Calculated properties

Q: What does a learned potential, on a structure that the potential relaxed and DFT didn't give for InPO3 (Pnma)?
A: The volume by a learned potential, on a structure that it relaxed and DFT didn't is 15.97 Å³ per atom, the formation energy by a learned potential, on a structure that it relaxed and DFT didn't is -1.984 eV per atom and the energy above rivals by a learned potential, on a structure that it relaxed and DFT didn't is 177 meV per atom.

Task: estimate the a learned potential, on a structure that the potential relaxed and DFT didn't result for trigonal CaPtAl4Si2 (No. 164).
Answer: volume by a learned potential, on a structure that it relaxed and DFT didn't 19.51 Å³ per atom, formation energy by a learned potential, on a structure that it relaxed and DFT didn't -0.534 eV per atom and energy above rivals by a learned potential, on a structure that it relaxed and DFT didn't 16 meV per atom

Q: What does a learned potential, on a structure that the potential relaxed and DFT didn't give for orthorhombic Ba3SiO (No. 63)?
A: The volume by a learned potential, on a structure that it relaxed and DFT didn't is 29.94 Å³ per atom, the formation energy by a learned potential, on a structure that it relaxed and DFT didn't is -1.250 eV per atom and the energy above rivals by a learned potential, on a structure that it relaxed and DFT didn't is 162 meV per atom.

Task: estimate the a learned potential, on a structure that the potential relaxed and DFT didn't result for HgMnO3 (R-3c).
Answer: volume by a learned potential, on a structure that it relaxed and DFT didn't 10.47 Å³ per atom, formation energy by a learned potential, on a structure that it relaxed and DFT didn't -1.193 eV per atom and energy above rivals by a learned potential, on a structure that it relaxed and DFT didn't 104 meV per atom

Q: What does a learned potential, on a structure that the potential relaxed and DFT didn't give for monoclinic HgFe12O13Cl12 (No. 6)?
A: The volume by a learned potential, on a structure that it relaxed and DFT didn't is 21.45 Å³ per atom, the formation energy by a learned potential, on a structure that it relaxed and DFT didn't is -1.400 eV per atom and the energy above rivals by a learned potential, on a structure that it relaxed and DFT didn't is 43 meV per atom.

Task: estimate the a learned potential, on a structure that the potential relaxed and DFT didn't result for rhombohedral Sr2CaNi8Ag (No. 166).
Answer: volume by a learned potential, on a structure that it relaxed and DFT didn't 15.96 Å³ per atom, formation energy by a learned potential, on a structure that it relaxed and DFT didn't -0.029 eV per atom and energy above rivals by a learned potential, on a structure that it relaxed and DFT didn't 62 meV per atom

Task: estimate the a learned potential, on a structure that the potential relaxed and DFT didn't result for orthorhombic LaInSi (No. 74).
Answer: volume by a learned potential, on a structure that it relaxed and DFT didn't 24.43 Å³ per atom, formation energy by a learned potential, on a structure that it relaxed and DFT didn't -0.630 eV per atom and energy above rivals by a learned potential, on a structure that it relaxed and DFT didn't 44 meV per atom

Q: What does a learned potential, on a structure that the potential relaxed and DFT didn't give for Y2ScPt (Pnma)?
A: The volume by a learned potential, on a structure that it relaxed and DFT didn't is 25.37 Å³ per atom, the formation energy by a learned potential, on a structure that it relaxed and DFT didn't is -0.672 eV per atom and the energy above rivals by a learned potential, on a structure that it relaxed and DFT didn't is 78 meV per atom.

Task: estimate the a learned potential, on a structure that the potential relaxed and DFT didn't result for orthorhombic NaVTeO6 (No. 46).
Answer: volume by a learned potential, on a structure that it relaxed and DFT didn't 14.45 Å³ per atom, formation energy by a learned potential, on a structure that it relaxed and DFT didn't -1.773 eV per atom and energy above rivals by a learned potential, on a structure that it relaxed and DFT didn't 19 meV per atom

Task: estimate the a learned potential, on a structure that the potential relaxed and DFT didn't result for Ba2Ir3Ga (Pmma).
Answer: volume by a learned potential, on a structure that it relaxed and DFT didn't 25.92 Å³ per atom, formation energy by a learned potential, on a structure that it relaxed and DFT didn't -0.123 eV per atom and energy above rivals by a learned potential, on a structure that it relaxed and DFT didn't 191 meV per atom

Task: estimate the a learned potential, on a structure that the potential relaxed and DFT didn't result for La3Pt (Pm-3n).
Answer: volume by a learned potential, on a structure that it relaxed and DFT didn't 27.54 Å³ per atom, formation energy by a learned potential, on a structure that it relaxed and DFT didn't -0.232 eV per atom and energy above rivals by a learned potential, on a structure that it relaxed and DFT didn't 374 meV per atom

Task: estimate the a learned potential, on a structure that the potential relaxed and DFT didn't result for tetragonal Nb4Ni5Ge5 (No. 82).
Answer: volume by a learned potential, on a structure that it relaxed and DFT didn't 16.13 Å³ per atom, formation energy by a learned potential, on a structure that it relaxed and DFT didn't -0.321 eV per atom and energy above rivals by a learned potential, on a structure that it relaxed and DFT didn't 201 meV per atom

Task: estimate the a learned potential, on a structure that the potential relaxed and DFT didn't result for cubic Si11N12 (No. 217).
Answer: volume by a learned potential, on a structure that it relaxed and DFT didn't 11.45 Å³ per atom, formation energy by a learned potential, on a structure that it relaxed and DFT didn't -1.074 eV per atom and energy above rivals by a learned potential, on a structure that it relaxed and DFT didn't 68 meV per atom

Task: estimate the a learned potential, on a structure that the potential relaxed and DFT didn't result for hexagonal NdNi4In (No. 186).
Answer: volume by a learned potential, on a structure that it relaxed and DFT didn't 14.82 Å³ per atom, formation energy by a learned potential, on a structure that it relaxed and DFT didn't -0.340 eV per atom and energy above rivals by a learned potential, on a structure that it relaxed and DFT didn't 32 meV per atom

Task: estimate the a learned potential, on a structure that the potential relaxed and DFT didn't result for Lu3Mg2Hf2Al13 (P4/mmm).
Answer: volume by a learned potential, on a structure that it relaxed and DFT didn't 18.21 Å³ per atom, formation energy by a learned potential, on a structure that it relaxed and DFT didn't -0.372 eV per atom and energy above rivals by a learned potential, on a structure that it relaxed and DFT didn't 42 meV per atom

Task: estimate the a learned potential, on a structure that the potential relaxed and DFT didn't result for SrPrFe2Si4 (Pm).
Answer: volume by a learned potential, on a structure that it relaxed and DFT didn't 17.62 Å³ per atom, formation energy by a learned potential, on a structure that it relaxed and DFT didn't -0.460 eV per atom and energy above rivals by a learned potential, on a structure that it relaxed and DFT didn't 83 meV per atom

Task: estimate the a learned potential, on a structure that the potential relaxed and DFT didn't result for rhombohedral Pr3Y3Mg4Pd12 (No. 160).
Answer: volume by a learned potential, on a structure that it relaxed and DFT didn't 19.75 Å³ per atom, formation energy by a learned potential, on a structure that it relaxed and DFT didn't -0.789 eV per atom and energy above rivals by a learned potential, on a structure that it relaxed and DFT didn't 67 meV per atom

Task: estimate the a learned potential, on a structure that the potential relaxed and DFT didn't result for monoclinic Y2CuO2Br3 (No. 11).
Answer: volume by a learned potential, on a structure that it relaxed and DFT didn't 21.69 Å³ per atom, formation energy by a learned potential, on a structure that it relaxed and DFT didn't -2.563 eV per atom and energy above rivals by a learned potential, on a structure that it relaxed and DFT didn't 35 meV per atom

Q: What does a learned potential, on a structure that the potential relaxed and DFT didn't give for ReOsSi3 (I4mm)?
A: The volume by a learned potential, on a structure that it relaxed and DFT didn't is 12.99 Å³ per atom, the formation energy by a learned potential, on a structure that it relaxed and DFT didn't is -0.196 eV per atom and the energy above rivals by a learned potential, on a structure that it relaxed and DFT didn't is 192 meV per atom.

Q: What does a learned potential, on a structure that the potential relaxed and DFT didn't give for tetragonal Be2SiC2 (No. 115)?
A: The volume by a learned potential, on a structure that it relaxed and DFT didn't is 8.07 Å³ per atom, the formation energy by a learned potential, on a structure that it relaxed and DFT didn't is -0.096 eV per atom and the energy above rivals by a learned potential, on a structure that it relaxed and DFT didn't is 259 meV per atom.

Q: What does a learned potential, on a structure that the potential relaxed and DFT didn't give for hexagonal MoGaAl4 (No. 182)?
A: The volume by a learned potential, on a structure that it relaxed and DFT didn't is 15.23 Å³ per atom, the formation energy by a learned potential, on a structure that it relaxed and DFT didn't is -0.231 eV per atom and the energy above rivals by a learned potential, on a structure that it relaxed and DFT didn't is 4 meV per atom.

Task: estimate the a learned potential, on a structure that the potential relaxed and DFT didn't result for orthorhombic Lu2ScPt (No. 62).
Answer: volume by a learned potential, on a structure that it relaxed and DFT didn't 23.82 Å³ per atom, formation energy by a learned potential, on a structure that it relaxed and DFT didn't -0.694 eV per atom and energy above rivals by a learned potential, on a structure that it relaxed and DFT didn't 72 meV per atom

Q: What does a learned potential, on a structure that the potential relaxed and DFT didn't give for tetragonal NbCuAl4 (No. 129)?
A: The volume by a learned potential, on a structure that it relaxed and DFT didn't is 14.87 Å³ per atom, the formation energy by a learned potential, on a structure that it relaxed and DFT didn't is -0.311 eV per atom and the energy above rivals by a learned potential, on a structure that it relaxed and DFT didn't is 59 meV per atom.

Q: What does a learned potential, on a structure that the potential relaxed and DFT didn't give for orthorhombic BaCaNi2Si2 (No. 26)?
A: The volume by a learned potential, on a structure that it relaxed and DFT didn't is 21.61 Å³ per atom, the formation energy by a learned potential, on a structure that it relaxed and DFT didn't is -0.494 eV per atom and the energy above rivals by a learned potential, on a structure that it relaxed and DFT didn't is 43 meV per atom.

Q: What does a learned potential, on a structure that the potential relaxed and DFT didn't give for tetragonal ScTiCu4 (No. 129)?
A: The volume by a learned potential, on a structure that it relaxed and DFT didn't is 14.24 Å³ per atom, the formation energy by a learned potential, on a structure that it relaxed and DFT didn't is -0.106 eV per atom and the energy above rivals by a learned potential, on a structure that it relaxed and DFT didn't is 70 meV per atom.